[HSE06@PBE] YLaO₃ (P3m1, #156), neutral vacancy on the oxygen sublattice (3-fold site), 30-atom simulation cell: calculated largest energy gap near the Fermi level = 3.851 eV, calculated electronic gap between occupied and empty levels = 1.844 eV
[HSE] Sn₃Ge₃Se₄Te₂ (Cm, #8): calculated largest energy gap near the Fermi level = 0.496 eV, calculated electronic gap between occupied and empty levels = 0.496 eV
[r2SCANh] Al₄ZnO₇ (C2/c, #15), neutral vacancy on the aluminum sublattice (site 2 of 2), 48-atom simulation cell: calculated largest energy gap near the Fermi level = 2.670 eV, calculated electronic gap between occupied and empty levels = 2.224 eV, cell spin magnetic moment = 3 μ_B, largest local magnetic moment (spin contribution) = 0.701 μ_B
[GGA-PBEsol] PbPdTh (F4̄3m, #216), platinum dopant on a palladium site, 1/8 substitution: calculated largest energy gap near the Fermi level = 0.290 eV, calculated electronic gap between occupied and empty levels = 0.290 eV